Simulation summary

Q: What does DFT (r2SCAN) give for the (11-20) surface plane of rhombohedral BeZn4S3Te2 (space group R3m) (7.9 Å slab)?
A: The ionization potential is 5.6 eV.

Task: estimate the MACE-MPA-0 (machine-learned potential) result for substitutional cobalt on the nickel site in tetragonal Ni2GaSi (space group P4/mmm) (1-in-16 replacement).
Answer: energy of substitution -0.1 eV

Q: What does DFT (PBEsol) give for rhombohedral Ru5Ni2 (space group R-3m)?
A: The density of states N(E) averaged over approximately E_F ± 0.2 eV is 1.299 states/eV per atom.

Task: estimate the DFT (PBEsol) result for substitutional gold on the iridium site in monoclinic Mg3Ir2Cu (space group C2/m) (1-in-8 replacement).
Answer: energy of substitution -0.6 eV

Task: estimate the hybrid DFT (HSE06) result for the (0 1 0) surface plane of monoclinic Sc2Ge2Se5 (space group Cm) (8.2 Å slab).
Answer: mean nearest-neighbour (NN) spacing 2.572 Å, film thickness measured between the outermost atomic centers 6.561 Å and shortest interatomic distance d_min 2.491 Å

Q: What does BEEF-vdW give for the (1 0 0) surface plane of tetragonal SrZn2InGa (space group I4mm) (6.6 Å slab) (remark: doubtful)?
A: The density of states N(E) averaged over approximately E_F ± 0.2 eV is 0.519 states/eV per atom.

Task: estimate the BEEF-vdW result for the (0 0 1) surface plane of tetragonal LaPd4Sn6 (space group I-42m) (15.0 Å slab).
Answer: density of states N(E) averaged over approximately E_F ± 0.2 eV 0.487 states/eV per atom

Q: What does MACE-MPA-0 (machine-learned potential) give for the (1 1 0) surface plane of tetragonal MgNi2Ga (space group P4/mmm) (4.1 Å slab)?
A: The surface energy σ is 1.1 J m-2.